DFT results

| crystal | symmetry | case | functional | result |
|---|---|---|---|---|
| CaMgAuAl | Cmc21 | - | PET-OMat-S (machine-learned potential) | E_form -0.55 eV atom⁻¹ |
| Ta6VCr2Co3 | Immm | - | MACE-MPA-0 (machine-learned potential) | GH 77.95 GPa; Young's modulus (Voigt–Reuss–Hill average) 210.8 GPa; Γ-point frequency of the computational cell's topmost phonon branch 240.2 1/cm; ΔH_mix relative to Ta2CrCo (Fm-3m) and Ta2VCo (Fm-3m) 6.117 meV atom⁻¹; νH 0.352; longitudinal sound speed in the polycrystalline material 5.057 km/s |
| tetragonal Al4Co5Ge | P4/mmm | - | DFT (LDA) | magnetic moment 0.12 μB/atom |
| monoclinic SnLaN2I | P21/m | at 2 GPa | DFT (r2SCAN) | lowest zone-center optical phonon frequency (negative if imaginary) 55.77 1/cm |